First-principles data

1. hexagonal Dy5NiPb3 (space group No. 193): DFT-r2SCAN states at the Fermi level 0.75 per eV per atom
2. orthorhombic Hf3Ga5 (space group No. 63): DFT-r2SCAN states at the Fermi level 0.34 per eV per atom
3. rhombohedral V3WTe7Se (space group No. 160): r2SCAN+rVV10 states at the Fermi level 0.11 per eV per atom
4. rhombohedral Li2BaZn2Si2 (space group No. 166): DFT-r2SCAN states at the Fermi level 0.27 per eV per atom
5. orthorhombic HoNiGa2 (space group No. 63): DFT-r2SCAN states at the Fermi level 0.36 per eV per atom
6. orthorhombic ErGa (space group No. 63): DFT-r2SCAN states at the Fermi level 0.54 per eV per atom
7. monoclinic CuAg2Au8 (space group No. 12): DFT-r2SCAN states at the Fermi level 0.28 per eV per atom
8. orthorhombic ordered Sr0.5Ca0.5Zn (space group No. 38): DFT-r2SCAN states at the Fermi level 0.77 per eV per atom
9. orthorhombic MgMn4P2 (space group No. 65): DFT-r2SCAN states at the Fermi level 0.28 per eV per atom
10. RhAuBi6 (space group C2/m): r2SCAN+rVV10 states at the Fermi level 0.53 per eV per atom
11. Y3ZrAg2 (space group P4/mmm): DFT-r2SCAN states at the Fermi level 0.79 per eV per atom
12. monoclinic IrGe2 (space group No. 12): DFT-r2SCAN states at the Fermi level 0.32 per eV per atom
13. Ti2Mo2Rh (space group I4/mmm): DFT-r2SCAN states at the Fermi level 0.39 per eV per atom
14. monoclinic La4Mg3Ir2 (space group No. 10): DFT-r2SCAN states at the Fermi level 0.64 per eV per atom
15. tetragonal SrLa2Zn3 (space group No. 123): DFT-r2SCAN states at the Fermi level 0.72 per eV per atom
16. orthorhombic Mg3AlSn2 (space group No. 65): DFT-r2SCAN states at the Fermi level 0.36 per eV per atom